[HSE06 on r2SCAN geometries] aluminum nitride (space group P6_3mc, no. 186), ordered alloy formed by replacing 1 out of every 8 Al atoms with Mg, wurtzite phase, neutral Al7MgN8 cell with P3m1 symmetry, under uniaxial tensile stress in the [0001] direction (remark: on a coarse k-mesh that may miss the band edges): Eg at the highest stress reached in r2SCAN (highest filled to lowest empty state, 0 if the impurity supplies carriers) = 0.00 eV